First-principles data

PET-MAD-S 1.6 (machine-learned potential) run on Au2GeSe3 [P31m] finished: relative energy E_rel (reference: Cc structure) = 160.2 meV/atom
WC run on CO₂ (carbon dioxide) [#136] (remark: doubtful: it includes the strain energy of another functional's geometry) finished: relative energy E_rel (reference: Cc structure) = 968.9 meV/atom